Calculated properties

compound, space group, theory, result
NiTe₄Ti₂, "C2/m, #12", r2SCAN meta-GGA, "sizes of spin moments (with spin-orbit coupling, Ni) 0.69 μB; sizes of spin moments (with spin-orbit coupling, Ti) 0.48 μB; net spin moment (with spin-orbit coupling) 0.12 μB per formula unit"
FeRuSnTi, "F4̄3m, #216", r2SCAN meta-GGA, "sizes of spin moments (with spin-orbit coupling, Fe) 1.05 μB"